Simulation summary

GGA-PBEsol predicts that adsorbed I* on the (100) facet of Cu (space group Fm-3m) (unreconstructed vicinal (9 -1 1) surface, steps along [011], 11.4 Å terraces, one I per 7.6 Å of step, I at the step bonded to 2 terrace, 1 step-edge and 2 step-foot Cu) (remark: converged only to about 0.04 eV) has a work-function shift Δφ with respect to the clean surface of -0.09 eV.
GGA-PBEsol predicts that the tin impurity atom on the (111) facet of Ir (space group Fm-3m) (Sn adatom attached to the close-packed B-type step (triangular microfacet) of unreconstructed vicinal (332), terrace width 12.5 Å, one Sn per 8.1 Å of step) (remark: converged only to about 0.04 eV) has a work-function shift Δφ with respect to the clean surface of -0.17 eV.
GGA-PBEsol predicts that the tin impurity atom on the (111) facet of Co (space group Fm-3m) (Sn substituting for a surface-layer Co atom at the foot of the close-packed B-type step (triangular microfacet) on unreconstructed vicinal (332), terrace width 11.3 Å, one Sn per 7.3 Å of step) (remark: converged only to about 0.04 eV) has a work-function shift Δφ with respect to the clean surface of 0.00 eV.
GGA-PBEsol gives adsorbed C* on the (110) facet of AlRu (space group Pm-3m) (C bound to 2 terrace Ru midway between steps, C–C spacing 10.3 Å parallel to the steps, which run along [1-11] between 10.9 Å terraces on non-reconstructed vicinal (5 4 -1)) (remark: converged only to about 0.04 eV) a work-function shift Δφ with respect to the clean surface of 0.13 eV.